Computed values

zinc-blende AlP; LDA (remark: without LO-TO splitting); highest zone-center phonon: 439 cm-1 [measured: zone-centre TO phonon = 13.2 THz]
Y2Al3N5 [R-3m]; PBE; computed band gap: 0.55 eV
BaSnN3 [Pm-3m]; r²SCAN; density of states within about 0.2 eV of the Fermi level: 1.125 states/eV per atom
Ba2TiSnO6 [Fm-3m], +0.75% biaxial strain parallel to (110); PBE; static dielectric constant: 40.8
Ni4GeSn [P-6m2], at 7.5 GPa; r²SCAN; volume: 12.1 Å³/atom
CoPt3Ge2Si2 [Pm]; PBE; mean distance from the Pt site to its 10 nearest neighbours: 2.710 Å
CrNbVN3 [P-6]; LAK; density of states within about 0.4 eV of the Fermi level: 0.233 states/eV per atom; spin polarisation near the Fermi level: 42.05 %; largest spin moment on one atom: 1.932 μB
SnSeTe, sheet, +1.2% biaxial strain in its plane; MACE-MPA-0 (machine-learned potential); lowest optical phonon at the zone centre (negative if imaginary): 94.22 cm⁻¹
Na6SbPTe8 [Amm2]; r²SCAN; lattice constant a: 11.34 Å; lattice constant b: 11.24 Å; lattice constant c: 7.962 Å; density: 4.294 g/cm³; mean distance to the nearest neighbour: 2.840 Å
Mn6SnBi [P-6m2], -3% biaxial strain in the (11-20) plane; PET-OMat-S (machine-learned potential); energy relative to the unstrained cell: 29.29 meV/atom; mean in-plane stress, positive in tension: -11.49 GPa
Zr2Nb6C3N5 [P3m1], +1.5% biaxial strain parallel to (0001); PBE; volume: 11.9 Å³/atom
TiSiN [I41md], +1.6% biaxial strain parallel to (001); r²SCAN; volume: 11.6 Å³/atom